[r2SCAN meta-GGA] Hg1 P2 in Pna21, -0.75% [001] uniaxial strain: total (electronic + ionic) dielectric constant = 15.5